## Al2 Mg1 Ru1 (#123)
r2SCAN meta-GGA results
shear modulus: 73.8 GPa
Young's modulus: 181 GPa

## Ga1 Pt1 Si1 (#216)
r2SCAN meta-GGA results
shear modulus: 20 GPa
Young's modulus: 57 GPa

## ZnInAl4As5Te (Pmn21)
r2SCAN meta-GGA results
shear modulus: 38 GPa
Young's modulus: 96 GPa

## Ca1 Nb2 O4 (#60)
r2SCAN meta-GGA results
shear modulus: 74 GPa
Young's modulus: 192 GPa

## Nb1 O16 Tl2 V5 (#11)
r2SCAN meta-GGA results
shear modulus: 12 GPa
Young's modulus: 28 GPa

## germanium disulphide (GeS2) (#24)
r²SCAN+rVV10 results
shear modulus: 18 GPa
Young's modulus: 46 GPa
experimental value: GeS2 (amorphous): shear modulus = 8.9 GPa, Young's modulus = 20 GPa

## La17ScZn17GeSi18 (Pmm2)
r2SCAN meta-GGA results
shear modulus: 62 GPa

## CsNi3In4 (R-3m)
r²SCAN+rVV10 results
shear modulus: 24 GPa
Young's modulus: 58 GPa

## Al7 Nb2 Ta4 (#166)
r2SCAN meta-GGA results
shear modulus: 102 GPa
Young's modulus: 255 GPa

## Pd2IrSbTe2 (Pnma)
r2SCAN meta-GGA results
shear modulus: 32 GPa
Young's modulus: 88 GPa

## sillenite Bi12GaO20
r2SCAN meta-GGA results
shear modulus: 29 GPa
Young's modulus: 74 GPa

## Sb4 Sc1 Y3 (#221)
r²SCAN+rVV10 results
shear modulus: 40 GPa
Young's modulus: 101 GPa

## Cl4 Li2 Mg1 (#227)
r2SCAN meta-GGA results
shear modulus: 15 GPa
Young's modulus: 38 GPa

## Zn2Ti5O12 (C2/m)
r2SCAN meta-GGA results
shear modulus: 70 GPa
Young's modulus: 186 GPa

## Al7TiMo8O24 (Pm)
r²SCAN+U results
shear modulus: 59 GPa
Young's modulus: 152 GPa

## Ac3 P2 S1 (#71)
r²SCAN+rVV10 results
shear modulus: 44 GPa
Young's modulus: 109 GPa